119Sn Mössbauer spectroscopy of Ru3SnTa2 in Pmmm was studied in r2SCAN, where its Sn IS vs. CaSnO3 or SnO2 equals 1.31 mm/s, its nuclear quadrupole splitting of Sn equals 0.71 mm/s, its principal component of the electric field gradient at the tin site equals -7.77 ×10²¹ V/m² and its asymmetry parameter of the electric field gradient at Sn equals 0.82.